Within HSE06 ΔSCF on r2SCAN geometries, the S_O-H_i complex in m-hafnium oxide (charge +1, on the O site with 3 Hf at 2.04 to 2.14 Å, atom: Hf with 6 O at 2.04 to 2.27 Å and 1 S at 2.57 Å, 2.6 Å from the defect) (remark: such values missed their lab check, which had only other elements; the frozen core may make Hf's shifts 10 to 20% too large) is found to have a Hf 4f core-level shift (CLS) referenced to the ideal bulk crystal of 0.17 eV. Interstitial H next to interstitial H in HfSiO4 (I41/amd) (charge 0, atom: Hf with 8 O at 2.12 to 2.26 Å and 2 H at 2.22 Å, 2.2 Å from the defect) was studied in r2SCAN ΔSCF (remark: such values missed their lab check, which had only other elements; the frozen core may make Hf's shifts 10 to 20% too large), where its Hf 4f core-level shift (CLS) referenced to the ideal bulk crystal equals 0.17 eV, its initial-state Hf 4f binding-energy shift with respect to the pristine crystal equals 0.21 eV and its final-state contribution to the Hf 4f core-level shift relative to the perfect crystal equals -0.04 eV. The point defect Sr_Hf in HZO (Pc) (polar orthorhombic phase, Hf and Zr in alternate (001) planes, charge -2, atom: Hf with 7 O at 1.96 to 2.28 Å, 3.8 Å from the defect) was studied in r2SCAN ΔSCF (remark: such values missed their lab check, which had only other elements; the frozen core may make Hf's shifts 10 to 20% too large), where its Hf 4f core-level shift (CLS) referenced to the ideal bulk crystal equals -0.43 eV, its initial-state Hf 4f binding-energy shift with respect to the pristine crystal equals -0.43 eV and its final-state contribution to the Hf 4f core-level shift relative to the perfect crystal equals 0.00 eV.